Computed values

PBEsol gives monoclinic PbSiCSn (space group C2, monoclinic) (remark: doubtful: it relaxed to a cell whose proportions differ from the given one's by over 8%) a volume per atom of 20.8 Å³ per atom.
PET-MAD-S 1.6 (machine-learned potential) predicts that orthorhombic MgTiOs2 (space group Cmmm, orthorhombic) has a volume per atom of 14.9 Å³ per atom.
PBEsol gives a (101)-oriented tetragonal Ta2Ge surface (space group I4/mcm, tetragonal) (d_slab = 10.0 Å) a vacuum work function of 4.10 eV.
r2SCAN+rVV10 gives a (100)-oriented monoclinic Y2Cr2CSi2 surface (space group C2/m, monoclinic) (d_slab = 4.3 Å) a magnetic moment of 1.19 Bohr magnetons per atom.
HISS+SOC predicts that a (010)-oriented tetragonal Hf2RuPdBi2 surface (space group I-42d, tetragonal) (d_slab = 9.0 Å) has a computed minimum direct band gap of 0.209 eV.
r2SCAN predicts that gallium on the calcium site (Ga_Ca) (6-fold site) in hexagonal Ca5Ir3O12 (space group P-62m, hexagonal) (substituted fraction x = 1/10) has an a-axis lattice constant of 9.312 Å, a length of lattice vector c of 3.180 Å, an average distance from the impurity site to the 6 nearest atoms of 2.171 Å and a per-atom volume change ΔV/V0 of -1.724 %.
MACE-MPA-0 (machine-learned potential) gives nitrogen on the oxygen site (N_O) in trigonal Ti6CO2 (space group P-31m, trigonal) (substituted fraction x = 1/6) a substitution energy E_sub of 1.69 eV.
PBEsol gives a (110)-oriented tetragonal Au4Si surface (space group I-42m, tetragonal) (d_slab = 12.0 Å) a surface energy σ of 1.06 J/m2.